Formula; Symmetry; Case; Theory; Remark; Result
bare Ru(0001); -; "surface Ru atom (bonded to 9 Ru, and to C and Ga of the adsorbate; 0.1 Å above the adsorbate-free surface's top heavy atom; one of 3 alike) beside intact adsorbed GaEt3, coverage 0.99 per nm²"; r²SCAN+rVV10; at best metastable, as a reacted form is lower; "minimum bond distance r_min(Ru–Ru) 2.61 Å; longest Ru-Ru bond distance 2.81 Å; bond length between surface Ru and adsorbate C 2.56 Å; bond length between surface Ru and adsorbate Ga 2.60 Å"
AlMe2Cl adsorbed on InP(100)-(2×2), ending in P dimers with one H each; -; molecular adsorption, coverage 0.72 nm⁻²; r²SCAN+rVV10; at best metastable, as a reacted form is lower in r2SCAN+rVV10; "Bader charge on the adsorbate (net, positive for electron loss) -0.03 e; vacuum energy level shift on adsorption 0.26 eV"
reaction SiN(CH3)2* → N(CH3)2* + Si* on Si-terminated ZrSi2(021) (axes c < a < b); -; -; harmonic transition-state theory on r²SCAN+rVV10//rev-vdW-DF2; the same calculation in rev-vdW-DF2 missed its lab check on barriers; "log10(k1/s⁻¹), forward step, T = 200 °C 0.7; log10(k1/s⁻¹), forward step, T = 300 °C 2.6; log10(k1/s⁻¹), forward step, T = 400 °C 3.9; log10(k_rev/s⁻¹) at 300 °C, per site at unit coverages 0.6"
amorphous In-Zn-O with In:Zn = 1:5; -; "O atom (bonded to 1 In and 3 Zn; 3.13 Å from the defect) at interstitial H (charge -1; as H on metal; nearest metals Zn at 1.7 Å, Zn at 1.7 Å, In at 2.7 Å, In at 3.0 Å and Zn at 3.0 Å)"; HSE06 on r²SCAN geometries; "such values missed their lab check; a learned potential made the glass; usually not the lowest form at this charge"; ¹⁷O quadrupolar coupling constant C_Q -2.13 MHz
alpha-Al2O3; -; Mg dopant on an Al site paired with a vacancy on the O sublattice, charge 0, spin 1/2, about C1 symmetry, nucleus: Al with 5 O at 1.84 to 1.96 Å, with the most spin; PBEsol on HSE06 geometries; -; "quadrupole coupling constant CQ(²⁷Al) 5.70 MHz; Voronoi atomic spin population ρ 0.243 electrons"
polar orthorhombic (Pca21) Hf0.75Zr0.25O2 with uncompensated vacancies on 4.69% of the O sites; -; stress-free, one quasi-random Hf24Zr8O61 cell; LDA; not checked against measurements; "K_VRH 222 GPa; Hill-averaged shear modulus 110 GPa"
α-cristobalite SiO2(101) slab terminated by 4.9 single Si–OH groups per nm² of surface; -; "etch step (*O)2SiF2 + FNO(g) → (*O)SiF3 + *ONO (FNO breaking the Si-O back bond; once the site has reacted with 1 HF), A_cell = 1.63 nm²"; RPBE//r²SCAN+rVV10; not checked against measurements; "E_ads = E(surface + reactant) − E(surface) − E(reactant) -0.13 eV; reaction energy ΔEr (product relative to isolated reactants) 0.44 eV; reaction energy from separated reactants to product at the most favorable site found 0.30 eV"
the gas-phase reaction AlCl3(thf) → AlCl3 + THF; -; thf: tetrahydrofuran; a collision-limit estimate on r²SCAN-D4//PBE0-D3(BJ); not checked against measurements; "log10 of the upper limit to the high-pressure-limit rate constant (s⁻¹) at 200 °C 1.5; log10 of the upper limit to the high-pressure-limit rate constant (s⁻¹) at 300 °C 4.4; log10 of the upper limit to the high-pressure-limit rate constant (s⁻¹) at 400 °C 6.5"
polar orthorhombic Hf0.5Zr0.5O2 (space group 29) with cation-site Y at 6.25% and compensating O vacancies on 1.56% of the O sublattice; -; biaxially strained (-3%) (111) film, single Hf15Zr15Y2O63 SQS, coherent polarization reversal by exchange of the polar and nonpolar spacer layers; r2SCAN; "the same calculation in r2SCAN+rVV10 missed its lab check; real films switch at far lower fields"; "forward intrinsic coercive field (maximum-slope estimate from the switching path) 8.4 MV/cm; Ec,int from the path's maximum slope, backward direction 4.8 MV/cm"
AlBrI(ads) → AlI(ads) + Br(ads) on Al-terminated Al3Ta(110); -; -; harmonic transition-state theory on optB88-vdW//rev-vdW-DF2; the same calculation in rev-vdW-DF2 missed its lab check on barriers; "log10(k1/s⁻¹), forward step, T = 200 °C 8.0; log10(k1/s⁻¹), forward step, T = 300 °C 8.7; log10(k1/s⁻¹), forward step, T = 400 °C 9.3"
gas-phase DEA reaction ZnClBr + e⁻ → ZnCl⁻ + Br; -; -; ωB97M-V//ωB97X-D3(BJ); not checked against measurements; thermochemical reaction threshold ΔE(0 K) 1.65 eV
AlN (wurtzite), Sr content 12.5% and Ge content 12.5% of cation sites; -; zero stress, one Al36Sr6Ge6N48 special quasirandom structure (SQS); PBEsol; the same calculation in r2SCAN+rVV10 missed its lab check; "high-frequency dielectric constant perpendicular to the c axis 5.21; ε∞ (E ∥ c) 5.32"
interstitial O in amorphous In2O3; -; at a site where it rests at charge 0 as a peroxide ion, with O bonded to In at 2.13 Å, and O bonded to In at 2.11 Å, In at 2.17 Å, Fermi level at the conduction band minimum, against ½O2; HISS; "a learned potential made the glass; not checked against measurements, and a related check on crystals missed; one site in one model"; defect formation energy, q = 0 0.73 eV
adsorbed TiI4 on unpassivated Ge(100) with a p(2×2) buckled-dimer reconstruction; -; molecular adsorption, coverage 0.78 nm⁻²; r²SCAN+rVV10; the gap nearly closes, so it's sensitive to the cell and method; "min. d(I–Ge), adsorbate I to surface Ge 2.79 Å; min. d(Ti–Ge), adsorbate Ti to surface Ge 2.53 Å; largest change in I–Ti bond distance upon adsorption 0.259 Å"
Σ7 (321)[-111] symmetric tilt grain boundary in bcc Ta; -; -; PBEsol + Landauer transport; the same calculation in r2SCAN missed its lab check; "resistance–area product (RA) 0.651 fΩ m²; mean reflection coefficient for electrons 53.5 %; area-normalised Landauer conductance, G/A 0.8217 ×10¹⁵ S/m²"
H2O2 + Ge(SiH3)2(OSiH3)2 → H2O + Ge(SiH3)(OSiH3)3 (in water); -; pure water as a continuum only, non-dissociated solutes at 1 mol/L; LC-ωPBE-D3(BJ)/SMD//B3LYP-D4; checked against only a few measurements; reaction Gibbs energy ΔrG at 25 °C -450.6 kJ mol⁻¹
Mo(110) with adsorbed ClF3 and no other surface species or termination layer; -; coverage 0.89 per nm², reacted: split into Cl (on Mo) and 3 × F (on Mo), 3 Cl-F bonds opened; r²SCAN+rVV10; -; "min. d(Cl–Mo), adsorbate Cl to surface Mo 2.50 Å; min. d(F–Mo), adsorbate F to surface Mo 2.12 Å"
gaseous SnMe2I⁺; -; singlet, cation of: iododimethyltin; ωB97X-D3(BJ); -; "Sn Hirshfeld charge 0.76 e; q_Hirshfeld per Me ligand 0.07 e; I Hirshfeld charge 0.10 e"
clean strained-Si (001) surface (2×1, −3.0% in-plane strain); -; reaction In (adatom) + Si (top layer) → In (top layer) + Si (adatom) (incorporation of an adatom), in-plane supercell area 2.22 nm²; HSE06-D3(BJ)//r²SCAN+rVV10; "not checked against measurements; includes a rearrangement of the surface"; E_inc (negative = favorable) 0.97 eV
the reaction SiF3* → SiF2* + F* on Ni-terminated δ-Ni2Si(100) (axes b < a < c); -; -; harmonic transition-state theory on r²SCAN+rVV10//rev-vdW-DF2; the same calculation in rev-vdW-DF2 missed its lab check on barriers; "log10(k1/s⁻¹), forward step, T = 200 °C 1.9; log10(k1/s⁻¹), forward step, T = 300 °C 3.8; log10(k1/s⁻¹), forward step, T = 400 °C 5.2; log10(k_rev/s⁻¹) at 300 °C, per site at unit coverages 9.1"
CH4 adsorbate on β-phase Si3N4(0001) with 6.0 F and 6.0 NH per nm²; -; molecular adsorption, coverage 0.67 nm⁻²; r²SCAN+rVV10; -; "surface deformation energy 0.00 eV; E_def(adsorbate) 0.00 eV; interaction energy of the deformed adsorbate and surface -0.19 eV; nonlocal dispersion contribution to the adsorption energy -0.12 eV; ZPE change on adsorption 0.05 eV; highest harmonic wavenumber of the adsorbate 3148 cm⁻¹"
a-InGaZnO (In:Ga:Zn = 1:3:6); -; "Zn atom (with a share of the trapped electrons; neighbours O at 1.96, 1.98 and 2.03 Å; nearest metal Ga at 2.52 Å; 1.53 Å from the defect) at an O vacancy (charge 0; the missing O was bonded to 1 Ga and 3 Zn; nearest metals Zn at 1.5 Å, Ga at 1.5 Å, Zn at 2.0 Å, Zn at 2.3 Å and Zn at 3.4 Å)"; LAK ΔSCF on r²SCAN geometries; "not checked against measurements; a learned potential made the glass"; Zn 2p chemical shift in binding energy, referenced to the average of all Zn sites in the defect-free film -0.12 eV
parallel-plate capacitor of wurtzite-type Al0.67Sc0.33N(0001) with both Pt(111) plates grounded; -; 8 cation planes thick, ordered alloy with zigzag chains of the rarer cation, fcc Pt strained to fit the film, abrupt single-domain model, with Al in place of all the outermost cations at its top interface, polarized toward the top interface, planes counted from the interface that the polarization points away from; r²SCAN+rVV10; not checked against measurements; "average Bader charge of the cations in cation plane 7 2.23 e; average Bader charge of the cations in cation plane 8 2.34 e"
one Rh atom on free-standing monolayer h-BN with a single B vacancy, at 4% biaxial tension; -; where it lands; r²SCAN+rVV10; this method missed its lab check; normal distance to the central plane of the 2D layer 0.91 Å
the aqueous oxidation of the Si-H bond of SiH(GeH3)F-H (a cluster model of SiGe) by HO2⁻; -; 3 further explicit waters, etchant at 1 mol/L, multistep oxidation; ωB97M-V/SMD//B3LYP-D4; "this method missed its lab check; probably too high, as this functional overestimates saddles with a long O-O bond"; electronic energy of the second transition state relative to the separated reactants (H-O forms, Si-H breaks, O-O breaks and H transfer) -15.8 kJ/mol
reaction SiCl* + H* → HCl* + Si* on Si-terminated tetragonal MoSi2(112) precovered with 7.3 Si per nm²; -; slab cell with a surface area of 1.24 nm²; rev-vdW-DF2; "this method missed its lab check on clean surfaces' barriers; the barrier may be too high, as the path starts above the reactants' lowest state; the surface itself rearranges; the layer rearranges into a lower form than its reference; the search may have missed a lower arrangement of the layer"; TS energy shift, covered minus clean surface, gas-referenced 0.51 eV
hydroxylated m-ZrO2(-111) with 4.5 bridging OH/nm²; -; reaction O-H* + HfCp(NMe2)3 → O-Hf(NMe2)3* + CpH (HfCp(NMe2)3 = (cyclopentadienyl)tris(dimethylamido)hafnium), A = 1.33 nm², P = 10 Pa; transition-state theory on HSE06-D3(BJ)//r²SCAN+rVV10; "r2SCAN+rVV10 missed its lab check on sticking probabilities; a lower, reacted state exists; includes a rearrangement of the surface; other bonds change too; with estimated vibrations"; "log10 of the net rate per site in s⁻¹ at 150 °C, ignoring competing reactions 4.1; log10 of the net rate per site in s⁻¹ at 250 °C, ignoring competing reactions 3.0; log10 of the net rate per site in s⁻¹ at 350 °C, ignoring competing reactions 1.6; log10 of the net rate per site in s⁻¹ at 450 °C, ignoring competing reactions 0.6"
Si + Xe system (two neutral atoms in free space); -; b = 0 trajectory on the lowest electronic state found, as a function of relative translational energy; scalar-relativistic Hartree-Fock; not checked against measurements; "distance of closest approach at 1 eV 2.484 Å; distance of closest approach at 3 eV 2.139 Å; distance of closest approach at 10 eV 1.785 Å; distance of closest approach at 30 eV 1.472 Å; distance of closest approach at 100 eV 1.116 Å; distance of closest approach at 300 eV 0.820 Å"
single Ru adatom on the W_0.75Mn_0.25 top layer of W(110); -; -; RPBE; "the same calculation in r2SCAN+rVV10 missed its lab check on metal adatoms; the added element's arrangement is assumed"; atomic adsorption energy with respect to the isolated atom (negative means binding) -6.145 eV
cubic NiAl; Pm-3m, cubic; vacancy-mediated migration of Ag, Al-site substitutional–vacancy pair, vacancy also on the Al site; RPBE on r²SCAN geometries; not checked against measurements; impurity–vacancy binding energy (positive if attractive) 0.25 eV
Si(111):H (1 H per top Si); -; etch step (*Si)GeHCl2 + H2O(g) → *SiH + GeHCl2(OH)(g) (H2O breaking the last Ge-Si back bond), A_cell = 1.15 nm²; transition-state theory on HSE06-D3(BJ)//r²SCAN+rVV10; r2SCAN+rVV10 missed its lab check on barriers; "log10 of the reaction rate per free site in s⁻¹ from the gas phase at 1 Torr and 25 °C -28.8; log10 of the reaction rate per free site in s⁻¹ from the gas phase at 1 Torr and 250 °C -15.5; log10 of the reaction rate per free site in s⁻¹ from the gas phase at 1 Torr and 600 °C -8.3; log10 of the rate constant in s⁻¹ for passage from the adsorbed state through the TS at 25 °C -23.3; log10 of the rate constant in s⁻¹ for passage from the adsorbed state through the TS at 250 °C -8.8"
SiMe3(NMe2) adsorbed on amorphous Si2N2O with 1.7 NH2, 3.4 OH and 3.4 NH per nm²; -; coverage 0.85 per nm², intact; r²SCAN+rVV10; "one small patch, and a learned potential made the glass; the surface is metastable, as it has a lower form"; "Bader charge on the adsorbate (net, positive for electron loss) 0.05 e; vacuum energy level shift on adsorption -0.51 eV"